First-principles data

r²SCAN+rVV10 run on amorphous SiO₂ surface model (OH coverage = 4.1 nm⁻²), band of the bend of OH bonded to Si (the highest in wavenumber of 3 such; one mode per cell) at the reacting site before the step O-H* + O-Hf(OH)3* → (O)2Hf(OH)2* + H2O (earlier: HfCl4 binds at O-H and loses Cl as HCl, then H2O replaces the grafted group's Cl with OH, releasing HCl (three times)), supercell cross-section 1.5 nm² (remark: such values missed their lab check in r2SCAN+rVV10; one small patch, and a learned potential made the glass) finished: harmonic frequency = 1128 cm-1, ω_harm (D in place of H) = 822 cm-1